formula; space group; method; average volume per atom [A^3/atom]
MgSn4Te5; I4/m; LAK; 34
Ni3AuS; Pm-3m; PBEsol; 14